Calculated properties

Calculations on Ni$_{5}$Al$_{6}$ (P$\bar{3}$m1, #164) with r2SCAN, from the Fermi surface yield a mean free-carrier plasma frequency ω$_{pl}$ of 5.25 eV.
Calculations on Zr$_{3}$Sn$_{4}$Sb$_{2}$ (C2, #5) with r2SCAN, from the Fermi surface yield a mean free-carrier plasma frequency ω$_{pl}$ of 3.67 eV.
With r2SCAN, from the Fermi surface, we obtain for FeIr$_{8}$ (I4/mmm, #139) a mean free-carrier plasma frequency ω$_{pl}$ of 5.35 eV.
With r2SCAN, from the Fermi surface, we obtain for MnCo$_{5}$Ga$_{2}$ (I4/mmm, #139) a mean free-carrier plasma frequency ω$_{pl}$ of 4.91 eV.
With r2SCAN, from the Fermi surface, we obtain for SrCu$_{5}$Al$_{7}$ (Imm2, #44) a mean free-carrier plasma frequency ω$_{pl}$ of 5.05 eV.
With r2SCAN, from the Fermi surface, we obtain for HfCu$_{5}$Al$_{7}$ (Imm2, #44) a mean free-carrier plasma frequency ω$_{pl}$ of 4.17 eV.
With r2SCAN, from the Fermi surface, we obtain for τ-MnAl a mean free-carrier plasma frequency ω$_{pl}$ of 4.15 eV.
Calculations on Hf$_{5}$Al$_{3}$ (P6$_{3}$/mcm, #193) with r2SCAN, from the Fermi surface yield a mean free-carrier plasma frequency ω$_{pl}$ of 2.42 eV.
With r2SCAN, from the Fermi surface, we obtain for Sc$_{4}$FeAl$_{3}$ (Im$\bar{3}$m, #229) a mean free-carrier plasma frequency ω$_{pl}$ of 2.88 eV.
Calculations on Hf$_{2}$CoAl$_{8}$ (P4/mmm, #123) with r2SCAN, from the Fermi surface yield a mean free-carrier plasma frequency ω$_{pl}$ of 4.46 eV.
Calculations on Ba$_{2}$Ag$_{5}$Al$_{5}$ (Amm2, #38) with r2SCAN, from the Fermi surface yield a mean free-carrier plasma frequency ω$_{pl}$ of 2.71 eV.
Calculations on Heusler Co2TiAl (Fm-3m) with r2SCAN, from the Fermi surface yield a mean free-carrier plasma frequency ω$_{pl}$ of 3.94 eV.
Calculations on Ta$_{2}$Rh$_{5}$Ga (Pbam, #55) with r2SCAN, from the Fermi surface yield a mean free-carrier plasma frequency ω$_{pl}$ of 1.70 eV.
With r2SCAN, from the Fermi surface, we obtain for CaNi3 (R-3m) a mean free-carrier plasma frequency ω$_{pl}$ of 3.10 eV.
Calculations on TaAl$_{2}$ (Pnma, #62) with r2SCAN, from the Fermi surface yield a mean free-carrier plasma frequency ω$_{pl}$ of 3.94 eV.
With r2SCAN, from the Fermi surface, we obtain for NiAs-type IrSn a mean free-carrier plasma frequency ω$_{pl}$ of 6.43 eV.
With r2SCAN, from the Fermi surface, we obtain for Nb$_{2}$Co$_{3}$Ga (P6$_{3}$/mmc, #194) a mean free-carrier plasma frequency ω$_{pl}$ of 2.83 eV.
With r2SCAN, from the Fermi surface, we obtain for HfFeAl (Amm2, #38) a mean free-carrier plasma frequency ω$_{pl}$ of 1.83 eV.
With r2SCAN, from the Fermi surface, we obtain for Rh2TaGa (I4/mmm) a mean free-carrier plasma frequency ω$_{pl}$ of 3.00 eV.
With r2SCAN, from the Fermi surface, we obtain for Fe$_{2}$HfAl (Fm$\bar{3}$m, #225) a mean free-carrier plasma frequency ω$_{pl}$ of 2.75 eV.
Calculations on tetragonal Fe$_{2}$B with r2SCAN, from the Fermi surface yield a mean free-carrier plasma frequency ω$_{pl}$ of 4.38 eV.
Calculations on Mg$_{2}$TiRh$_{3}$ (Cmmm, #65) with r2SCAN, from the Fermi surface yield a mean free-carrier plasma frequency ω$_{pl}$ of 4.42 eV.
Calculations on ScMn$_{4}$Al$_{8}$ (I4/mmm, #139) with r2SCAN, from the Fermi surface yield a mean free-carrier plasma frequency ω$_{pl}$ of 2.66 eV.
With r2SCAN, from the Fermi surface, we obtain for NiRhAl$_{2}$ (P4/mmm, #123) a mean free-carrier plasma frequency ω$_{pl}$ of 5.34 eV.
With r2SCAN, from the Fermi surface, we obtain for LaFeAl$_{4}$ (Pmma, #51) a mean free-carrier plasma frequency ω$_{pl}$ of 1.77 eV.
Calculations on U2Co3Si (P63/mmc) with r2SCAN, from the Fermi surface yield a mean free-carrier plasma frequency ω$_{pl}$ of 2.92 eV.
Calculations on U$_{2}$Co$_{3}$Al$_{9}$ (Cmcm, #63) with r2SCAN, from the Fermi surface yield a mean free-carrier plasma frequency ω$_{pl}$ of 0.92 eV.
Calculations on Mn$_{2}$Co$_{3}$Si (P$\bar{3}$m1, #164) with r2SCAN, from the Fermi surface yield a mean free-carrier plasma frequency ω$_{pl}$ of 3.58 eV.
With r2SCAN, from the Fermi surface, we obtain for ScWSi (Pnma) a mean free-carrier plasma frequency ω$_{pl}$ of 3.12 eV.
Calculations on MoIr$_{2}$ (Cmcm, #63) with r2SCAN, from the Fermi surface yield a mean free-carrier plasma frequency ω$_{pl}$ of 4.70 eV.
With r2SCAN, from the Fermi surface, we obtain for SrIr$_{2}$Al$_{9}$ (I4$_{1}$/amd, #141) a mean free-carrier plasma frequency ω$_{pl}$ of 2.65 eV.
With r2SCAN, from the Fermi surface, we obtain for beta-NiZn (Pm$\bar{3}$m, #221) a mean free-carrier plasma frequency ω$_{pl}$ of 6.49 eV.